| Crystal | Symmetry | System | Method | N(E) within ~0.2 eV of EF [states/eV per atom] |
|---|---|---|---|---|
| InGaAlP3 | I4mm | on the lattice of InGaAlAs3 | r2SCAN meta-GGA | 0.303 |
| rhombohedral VTa3C3Si | R3m, No. 160 | - | DFT (PBEsol) | 0.521 |